{"compound": "MgO", "space_group": "Fm-3m, No. 225", "system": "F–H complex (F(O)–H(i)), charge +1, spin 1/2, about C3v symmetry, nucleus: Mg with 1 H at 2.00 Å and 6 O at 2.08 to 2.16 Å, 2.0 Å from the atom with the most spin", "method": "HSE06", "remark": "this charge is never the stable one", "²⁵Mg nuclear quadrupole coupling constant [MHz]": 0.48, "N↑ − N↓ in the atom's Voronoi cell [electrons]": -0.006, "PAW-sphere s spin population of the atom [electrons]": -0.001, "p-orbital spin population in the atom's PAW sphere [electrons]": -0.002}